Calculated properties

| compound | case | functional | remark | result |
|---|---|---|---|---|
| gas-phase reaction SnMe3(dmae) → SnMe3 + dmae | dmae: 2-dimethylaminoethoxo | ωB97M-V//PBE0-D3(BJ) | not checked against measurements | bond dissociation energy at 298 K (as an enthalpy) 353.4 kJ/mol; reaction Gibbs free energy at 298 K and 1 bar 294 kJ/mol; reaction Gibbs free energy at 500 K and 1 bar 252 kJ/mol; reaction Gibbs free energy at 700 K and 1 bar 211 kJ/mol |
| gas-phase reaction Zr(NMe2)4(NCMe) → Zr(NMe2)4 + MeCN | NCMe: acetonitrile | CCSD(T)//PBE0-D3(BJ) | not checked against measurements | bond dissociation energy at 298 K (as an enthalpy) 29.0 kJ/mol |
| the gas-phase reaction PbI3 → PbI2 + I | - | r2SCAN-D4//PBE0-D3(BJ) | - | bond dissociation energy at 298 K (as an enthalpy) 74.7 kJ/mol |
| gas-phase reaction AlH2(NEt2) → AlH(NEt2) + H | - | ωB97M(2)//PBE0-D3(BJ) | not checked against measurements | bond dissociation energy at 298 K (as an enthalpy) 361.6 kJ/mol |
| gas-phase reaction TiF4(OMe2) → TiF4 + Me2O | - | ωB97M(2)//PBE0-D3(BJ) | not checked against measurements | bond dissociation energy at 298 K (as an enthalpy) 63.7 kJ/mol |
| gas-phase reaction Si(OMe)3(OSiH3) → Si(OMe)3 + OSiH3 | - | ωB97M(2)//PBE0-D3(BJ) | not checked against measurements | bond dissociation energy at 298 K (as an enthalpy) 597.9 kJ/mol |
| gas-phase reaction RuCpCl(CO)2 → RuCpCl(CO) + CO | - | PBE0-D3(BJ) | this method missed its lab check | bond dissociation energy at 298 K (as an enthalpy) 167.8 kJ/mol; entropy of reaction at 298 K and 1 bar 158 J/(mol K) |
| gas-phase reaction WCl3(OH)3 → WCl2(OH)3 + Cl | - | CCSD(T)//PBE0-D3(BJ) | - | bond dissociation energy at 298 K (as an enthalpy) 235.0 kJ/mol |
| gas-phase reaction AlMe2(iPr) → AlMe2 + iPr | - | ωB97M(2)//PBE0-D3(BJ) | not checked against measurements | bond dissociation energy at 298 K (as an enthalpy) 307.5 kJ/mol |
| gas-phase reaction ZrCl2(OiPr)2 → ZrCl2(OiPr) + OiPr | - | ωB97M-V//PBE0-D3(BJ) | not checked against measurements | bond dissociation energy at 298 K (as an enthalpy) 486.8 kJ/mol; reaction Gibbs free energy at 298 K and 1 bar 429 kJ/mol; reaction Gibbs free energy at 500 K and 1 bar 387 kJ/mol; reaction Gibbs free energy at 700 K and 1 bar 345 kJ/mol |
| gas-phase reaction Ir(EtCp)(cod) → Ir(EtCp) + cod | cod: 1,5-cyclooctadiene | r2SCAN-D4//PBE0-D3(BJ) | not checked against measurements | bond dissociation energy at 298 K (as an enthalpy) 491.8 kJ/mol |
| gas-phase reaction AlMe3(PMe3) → AlMe3 + PMe3 | - | r2SCAN-D4//PBE0-D3(BJ) | this method missed its lab check | bond dissociation energy at 298 K (as an enthalpy) 93.9 kJ/mol |
| gas-phase reaction Cu(hfac)2(OH2) → Cu(hfac)2 + H2O | hfac: hexafluoroacetylacetonato | ωB97M(2)//PBE0-D3(BJ) | this method missed its lab check | bond dissociation energy at 298 K (as an enthalpy) 34.9 kJ/mol |
| the gas-phase reaction Ir(allyl)(CO)2 → Ir(allyl)(CO) + CO | - | ωB97M(2)//PBE0-D3(BJ) | not checked against measurements | bond dissociation energy at 298 K (as an enthalpy) 247.7 kJ/mol |
| gas-phase reaction MoF2Cl3 → MoFCl3 + F | - | ωB97M(2)//PBE0-D3(BJ) | - | bond dissociation energy at 298 K (as an enthalpy) 346.6 kJ/mol |
| gas-phase reaction HfCl3(OMe) → HfCl2(OMe) + Cl | - | r2SCAN-D4//PBE0-D3(BJ) | not checked against measurements | bond dissociation energy at 298 K (as an enthalpy) 510.1 kJ/mol |